Task: estimate the HSE06 result for SrIn2P2 (space group P63/mmc).
Answer: computed lowest direct band-gap energy E_dir 0.967 eV

Task: estimate the SevenNet-0 (machine-learned potential) result for TaIr7 (space group Fm-3m).
Answer: formation enthalpy -0.31 eV atom⁻¹

Task: estimate the r2SCAN result for hafnium niobium tungsten nitride (HfNbW₂N₄) (space group No. 156).
Answer: formation enthalpy -0.74 eV atom⁻¹

Q: What does HSE06 give for InAlBP3 (space group P3m1)?
A: The atomic volume is 19.1 Å³ per atom.

Q: What does r2SCAN give for Rb₂Al₂SiGe (space group No. 38) (remark: doubtful: two programs disagree under PBEsol)?
A: The length of lattice vector b is 4.270 Å and the cell parameter along the c axis is 7.391 Å.

Q: What does r2SCAN give for InAl₂PAs₂ (space group No. 44) (at a pressure of 2 GPa)?
A: The cell parameter a is 4.033 Å, the length of lattice vector b is 12.05 Å, the cell parameter along the c axis is 5.702 Å, the ρ_calc is 4.190 g/cm³, the average distance from each atom to its closest neighbor is 2.405 Å and the smallest first-neighbour distance of aluminum is 2.344 Å.

Q: What does PBEsol give for Si₅C (space group No. 156) (ε_biax = -0.8% in the (0001) plane)?
A: The atomic volume is 16.4 Å³ per atom.

Task: estimate the PBEsol result for MgZr2N (space group R-3m).
Answer: formation enthalpy -0.97 eV atom⁻¹

Q: What does LDA give for strontium indium oxide (Sr₃InO) (space group No. 221) (remark: without LO-TO splitting)?
A: The highest-frequency Γ mode without LO–TO splitting is 250 cm⁻¹.

Q: What does PBEsol give for CdZn₂STe₂ (space group No. 119)?
A: The lowest Γ-point phonon frequency excluding acoustic modes (imaginary reported as negative) is 37.25 cm⁻¹.

Task: estimate the r2SCAN result for copper manganese indium sulfide (CuMn₂InS₄) (space group No. 121).
Answer: lowest Γ-point phonon frequency excluding acoustic modes (imaginary reported as negative) 77.56 cm⁻¹

Task: estimate the r2SCAN result for Ba₂NBr (space group No. 166) (remark: without LO-TO splitting).
Answer: highest-frequency Γ mode without LO–TO splitting 351 cm⁻¹

Task: estimate the B3LYP result for potassium indium oxide (KInO₂) (space group No. 166).
Answer: lowest Γ-point phonon frequency excluding acoustic modes (imaginary reported as negative) 108.5 cm⁻¹

Q: What does PBEsol give for intermetallic HfTi₂Cu₃ (space group No. 164) (same cell size and shape as HfTi₂Zn₃)?
A: The magnetic moment is 0.41 μB per atom.

Task: estimate the PBEsol result for lanthanum aluminum tantalum oxide (LaAlTa₂O₈) (space group No. 44).
Answer: ε(0) 36.4

Q: What does HSE06 give for BaIrRh (space group Imma)?
A: The atomic volume is 20.0 Å³ per atom.